Within r²SCAN, Hf2Co3Cu4 (Fmmm) is found to have an E_form of -0.23 eV atom⁻¹.

PuPaLi2O6 (R-3, No. 148) was studied in r²SCAN, where its E_form equals -3.08 eV atom⁻¹.

IrLi5O6 (C2/m, No. 12) was studied in r²SCAN, where its E_form equals -1.67 eV atom⁻¹.

Within r²SCAN, AlW2V (P42/mmc, No. 131) is found to have an E_form of -0.14 eV atom⁻¹.

Rb3Ge2I7 (I4/mmm, No. 139) was studied in r2SCAN+rVV10, where its E_form equals -1.00 eV atom⁻¹.

AuK3S13 (P2/c, No. 13) was studied in r2SCAN+rVV10, where its E_form equals -0.48 eV atom⁻¹.

TlKSiSe3 (C2/m, No. 12) was studied in r2SCAN+rVV10, where its E_form equals -0.84 eV atom⁻¹.

ordered Hf0.5Zr2.5Al (Pbam, No. 55) was studied in r²SCAN, where its E_form equals -0.30 eV atom⁻¹.

Within r2SCAN+U, V2MgO2F6 (P1, No. 1) is found to have an E_form of -3.08 eV atom⁻¹.

Within r²SCAN, ordered Mg0.5Cd0.5S (I-42d, No. 122) is found to have an E_form of -1.23 eV atom⁻¹.

SnGaMg6 (Amm2, No. 38) was studied in r²SCAN, where its E_form equals -0.05 eV atom⁻¹.

Within r²SCAN, SnPtMg2La (I4mm, No. 107) is found to have an E_form of -0.78 eV atom⁻¹.

Within r2SCAN+rVV10, UMnCsS4 (P21/m, No. 11) is found to have an E_form of -1.44 eV atom⁻¹.

PaY2Na3Se6 (C2/m, No. 12) was studied in r2SCAN+rVV10, where its E_form equals -1.81 eV atom⁻¹.

Within r2SCAN+rVV10, PdCs2ICl3 (Amm2, No. 38) is found to have an E_form of -1.55 eV atom⁻¹.

Within r²SCAN, YB12H12 (C2/c) is found to have an E_form of -0.29 eV atom⁻¹.

Within r²SCAN, SnAuTi4N2 (P-6m2, No. 187) is found to have an E_form of -1.19 eV atom⁻¹.

Within r²SCAN, ZrNi15Zn4 (P4/mmm) is found to have an E_form of -0.16 eV atom⁻¹.

C13H17FO3S (P21, No. 4) was studied in r2SCAN+rVV10, where its E_form equals -0.30 eV atom⁻¹.

Within r2SCAN+rVV10, Bi3Y2La3 (P63/mcm, No. 193) is found to have an E_form of -0.94 eV atom⁻¹.

CoCs2At4 (P21/m, No. 11) was studied in r2SCAN+rVV10, where its E_form equals -0.96 eV atom⁻¹.

Within r2SCAN+rVV10, CaRb6Te4 (P63mc, No. 186) is found to have an E_form of -1.34 eV atom⁻¹.

Cu6Pd12Cr (R-3, No. 148) was studied in r²SCAN, where its E_form equals -0.09 eV atom⁻¹.

Tl6BrCl5 (C2/m, No. 12) was studied in r2SCAN+rVV10, where its E_form equals -1.13 eV atom⁻¹.